r2SCAN+rVV10 gives H2O adsorbed on a full inhibitor layer of aniline (bound by aniline → C6H6N* + ½ H2; 1.9 per nm²) on bare Ru(0001) (1.57 nm² cell) a d(O_ads–Ru_surf), shortest of 2.23 Å, a d(H_ads–N_surf), shortest of 1.57 Å, a maximum relative elongation of the molecule's O–H bonds on adsorption of 8 % and an adsorbate net charge from Bader analysis of 0.01 e.